DFT results

Calculations on a (001)-oriented TcUC2 surface in Pnma (thickness t = 5.5 Å) with rVV10+SOC yield a work function Φ of 4.9 eV. With rev-vdW-DF2, we obtain for a (11-20) film of Sr2AsI (about 9 Å thick (on the ordered crystal's own axes), with N for the outermost As) a calculated smallest direct gap of 0.917 eV. With MS-PBEl, we obtain for a (10-11)-oriented AgPt surface in R-3m (thickness t = 4.8 Å) a work function Φ of 5.0 eV. Calculations on MnSrF6 in R-3m with r²SCAN yield a harmonic mean of the directional hole effective masses of 4.260 m₀, a largest local spin magnetic moment μ_spin of 2.565 μ_B and a local orbital moment on the most magnetic species of -0.017 μ_B. With r²SCAN, we obtain for Ti4Hf2Ir4Co2AlGa3 in Fmm2 (remark: doubtful) a unit-cell parameter c of 15.14 angstrom. Calculations on Y5Ru4Ga in P4/mmm with WC (remark: doubtful: it includes the strain energy of another functional's geometry) yield a ΔH_f of -0.4 eV per atom. With r²SCAN, we obtain for GaAlSb2 in Pca21 a length of lattice vector a of 7.538 angstrom, a b-axis lattice constant of 7.538 angstrom, a unit-cell parameter c of 7.533 angstrom, a density ρ of 5.280 g/cm³, an average nearest-neighbor distance of 2.632 angstrom and a shortest interatomic distance of 2.624 angstrom. With HSE, we obtain for a (100)-oriented In2BSb3 surface in I-4m2 (thickness t = 6.4 Å) a density of states N(E) averaged over approximately E_F ± 0.2 eV of 0.149 states/eV per atom. Calculations on the (010) surface of ScBi2S4Cl in C2/m (3.9 Å film) with HISS yield a CBM depth below vacuum of 4.0 eV. Calculations on a (11-20)-oriented Nb2CSb surface in R-3m (thickness t = 6.5 Å) with HSE (remark: doubtful: it includes the strain energy of another functional's geometry) yield an E_surf of 2.0 J/m2. With HSE06+D3, we obtain for a 2D slab of vanadium(V) oxide in C2/m (1-layer-thick film) an ionization energy of 9.9 eV. With r²SCAN+D3(BJ)-ATM, we obtain for a V_Se⁰ center (site 3 of 3) in La4CSe3 in P2/c (32-atom simulation cell) a density of states N(E) averaged over approximately E_F ± 0.4 eV of 0.453 states/eV per atom. Calculations on Cu2Sr3Ge3 in Cmcm with r²SCAN yield a density of states N(E) averaged over approximately E_F ± 0.4 eV of 0.487 states/eV per atom. Calculations on MoHf10Ge5 in C2/m (close dopant pair) with OFR2 yield a density of states N(E) averaged over approximately E_F ± 0.4 eV of 0.629 states/eV per atom. With vdW-DF3-opt2, we obtain for a (100)-oriented Al2GaPAs2 surface in Immm (thickness t = 5.4 Å) (remark: doubtful: it includes the strain energy of another functional's geometry) an E_surf of 1.0 J/m2. With HSE, we obtain for ordered Nb0.5Ta0.5W in Immm a calculated band gap of 0.0 eV. With DFT-LDA, we obtain for the (001) surface of ScPdIn2 in Cmcm (3.6 Å film) a density of states N(E) averaged over approximately E_F ± 0.2 eV of 1.410 states/eV per atom. With DFT-LDA, we obtain for BaSrZn6In in P3m1 a density of states N(E) averaged over approximately E_F ± 0.4 eV of 0.495 states/eV per atom. With HSE, we obtain for a (11-20)-oriented Co5Fe3 surface in P3m1 (thickness t = 3.7 Å) a calculated band gap of 0.0 eV. With DD-r²SCANH, we obtain for a Cs_K center in KTO in Pm-3m (14.3% Cs-doped) a calculated widest band gap in the vicinity of the Fermi level of 3.960 eV and a calculated energy of the lowest unoccupied state relative to the highest occupied state of 3.960 eV. Measurements on undoped KTaO3 (perovskite, Pm-3m) find a band gap of 3.5 eV (approximate). With r²SCAN+SOC, we obtain for a Sn_In center in In2Zn in Fm-3m (site fraction 1/16) (remark: doubtful) a density of states N(E) averaged over approximately E_F ± 0.4 eV of 0.299 states/eV per atom. Calculations on a Cl_O center (site 1 of 3) in ruthenium(IV) oxide in C2/m (site fraction 1/24) with r²SCAN+rVV10 (remark: doubtful: it includes the strain energy of another functional's geometry) yield a substitution energy of 2.0 eV. With DFT-LDA, we obtain for Zn4Au3PdBa2 in P-4m2 a density of states N(E) averaged over approximately E_F ± 0.4 eV of 0.463 states/eV per atom. With SevenNet-l3i5 (machine-learned potential), we obtain for V2PtSi2 in P4/mbm a bulk elastic modulus of 199 GPa. With MS-B86bl, we obtain for the (001) surface of InTeS in P21/c (13.2 Å film) a CBM depth below vacuum of 4.8 eV. With HSE, we obtain for the (100) surface of SrIr2SnSb in P4/nmm (6.6 Å film) (remark: doubtful: it includes the strain energy of another functional's geometry) an E_surf of 1.0 J/m2. With HSE, we obtain for a Se_Ge center in argutite (germania) (site fraction 1/16) a calculated widest band gap in the vicinity of the Fermi level of 2.949 eV and a calculated energy of the lowest unoccupied state relative to the highest occupied state of 2.949 eV. Measurements on undoped GeO2 (rutile, P42/mnm) find an optical gap of 5.35 eV (direct-allowed transition). Calculations on a (11-20)-oriented Ag3Co4Ir surface in P3m1 (thickness t = 6.7 Å) with r²SCAN+rVV10 yield a density of states N(E) averaged over approximately E_F ± 0.2 eV of 0.574 states/eV per atom, a spin polarization near the Fermi level of -46.14 % and a largest local spin magnetic moment μ_spin of 2.204 μ_B. Calculations on a Zn_Ir center in L10 IrV in P4/mmm (site fraction 1/16) with MS-B86bl yield a density of states N(E) averaged over approximately E_F ± 0.4 eV of 0.911 states/eV per atom. Calculations on Ti2CoIn in C2/m with r²SCAN yield a length of lattice vector a of 12.54 angstrom, a b-axis lattice constant of 3.093 angstrom, a unit-cell parameter c of 6.934 angstrom, a density ρ of 6.702 g/cm³, an average nearest-neighbor distance of 2.450 angstrom and a cell angle beta (conventional cell) of 96.85 °. With PET-OMat-S (machine-learned potential), we obtain for a V_Cu⁰ center in CuAuRh2Mg4 in R-3m (32-atom supercell, referenced to the pure elements) an E_form of 0.5 eV. With r²SCAN, we obtain for Pb substituting for Ag (next to 10 Ag and 2 Sn) in Ag5Sn in R32 (1 in 20) a length of lattice vector a of 5.176 angstrom, a unit-cell parameter c of 14.56 angstrom, a ⟨d_NN⟩ (dopant site, 12-fold coordination) of 3.069 angstrom and a relative change in volume per atom of 3.144 %.